First-principles data

SbAs$_3$ in #166 by r2SCAN+rVV10 -> 4p-projected electron count per As site in the occupied bands 3.3, E$_F$-referenced center of mass of the occupied As 4p partial DOS -4.09 eV